DFT results

| crystal | space group | functional | remark | magnetic moment [μ_B/atom] |
|---|---|---|---|---|
| LiCa2Mg12Ni4AlO20 | Cm | r2SCAN+U+rVV10 | - | 0.00 |
| Ta17Se3S4 | C2/m | r2SCAN+rVV10 | - | 0.00 |
| W8Sb16O47S | P1 | r2SCANh | - | 0.00 |
| Bi2CdO4 | C2/m | r2SCAN+D4 | - | 0.00 |
| BaCu2GeSe2S2 | C2 | r2SCAN | - | 0.00 |
| Rb2CaZn2Si2H10 | P-1 | r2SCAN | - | 0.00 |
| gadolinium monoxide | P6_3/mmc | r2SCAN+rVV10 | - | 0.00 |
| Zr2CoRu | Fm-3m | r2SCAN | - | 0.27 |
| NaCaPbBiMn6O16 | Pm | r2SCAN+U+rVV10 | the magnetic order is undecided | 0.69 |
| (NH4)6Tl3Mg8RuF27 | R-3 | HSE06 | - | 0.00 |
| ZnAu2SnTe4 | I-42m | r2SCAN+rVV10 | - | 0.00 |
| CsNiGe2Te6 | P312 | r2SCAN+rVV10 | - | 0.00 |
| BiAsS4 | P4/n | HSE06+D3 | - | 0.00 |
| Na3Ca2TaO6 | Fddd | r2SCAN | - | 0.00 |
| FeCo11 | P-62m | r2SCAN | - | 1.83 |
| CuGa2AsTe2 | I-4m2 | r2SCAN+rVV10 | - | 0.00 |